Computed values

At the DFT-HSE06 level, Mg on Si's site next to interstitial H in 4H-SiC (P63mc) (on the quasi-cubic site of Si, net spin 1 μB at charge 0 and 0 μB at charge -1) (remark: such energies were too low in their lab check) shows an E$_{em}$ for electron capture at q = 0 (vertical, if radiative) of 2.13 eV, a vertical absorption energy for exciting an electron from the defect at charge -1 to the conduction band of 2.78 eV, a vertical emission energy for radiative hole capture at charge state -1 of 0.36 eV and a vertical hole photoionization energy of the defect in charge state 0 of 1.01 eV.
According to LAK on r2SCAN geometries, an O atom (bonded to 2 Ga and 1 Zn; 3.69 Å from the defect) at interstitial H (charge +1; as a hydroxyl; nearest metals Ga at 2.5 Å, In at 2.7 Å, Zn at 2.8 Å, Ga at 3.1 Å and In at 3.1 Å) in amorphous InGaZnO_x (In/Ga/Zn molar ratio 3/2/1) (remark: such values missed their lab check; a learned potential made the glass; includes a lasting rearrangement of the glass) has an oxygen-17 quadrupolar coupling C_Q of 4.26 MHz.
According to r2SCAN+rVV10, the reaction Al(CH3)2* + H* → AlCH3* + CH4(g) (elimination from an adsorbed fragment; the group's CH3 leaves with the other site's H) at two bonded surface atoms (Ga-H and N-Al(CH3)2) on otherwise clean GaN(10$\bar{1}$0) surface (1.32 nm² cell) (remark: not checked against measurements; the surface rearranged as it relaxed) has an activation barrier from the start of the path of 2.22 eV and a reverse barrier from the adsorbed products of 1.16 eV.
According to DFT-r2SCAN, a Ga atom (bonded to 4 O; 3.85 Å from the defect) at an O vacancy holding one H (charge +1; as H on metal; the missing O was bonded to 4 In; nearest metals In at 2.0 Å, In at 2.0 Å, In at 2.3 Å, In at 3.6 Å and In at 3.6 Å) in amorphous InGaZnO_x (In/Ga/Zn molar ratio 5/1/3) (remark: such values missed their lab check; a learned potential made the glass; the sign means little, as η is near 1) has a ⁷¹Ga quadrupole coupling constant (C_Q) of -20.5 MHz and an electric field gradient asymmetry parameter of 0.91.